DFT results

Q: What does r²SCAN+rVV10 shifted to the HSE06 gap give for SnRb6Br8 (R-3)?
A: The refractive index in the long-wavelength limit is 1.76, the electronic contribution to the dielectric constant is 3.11, the refractive index at a wavelength of 589 nm is 1.82, the long-wavelength birefringence is 0.004, the 589 nm birefringence is 0.005 and the reciprocal dispersive power is 20.

Q: What does r²SCAN+rVV10 give for Bi5Fe2Hf4 (P2/m)?
A: The calculated band-gap energy is 0.0 eV.

Task: estimate the r²SCAN+U result for Co3Cu4YO12 (Im-3).
Answer: V_zz(Co) -9.62 ×10²¹ V/m², EFG asymmetry parameter η at the Co site 0.34, abs(C_Q) for Co 97.7 MHz, highest zero-field quadrupole resonance frequency of the Co nuclei 20.7 MHz, V_zz(O) -10.4 ×10²¹ V/m² and EFG asymmetry parameter η at the O site 0.46

Q: What does r²SCAN give for In7CuSr2 (P-4m2)?
A: The width of the photon-energy range with hyperbolic dispersion is 0.00 eV and the mean imaginary part of the interband dielectric function from 800 to 2500 nm is 29.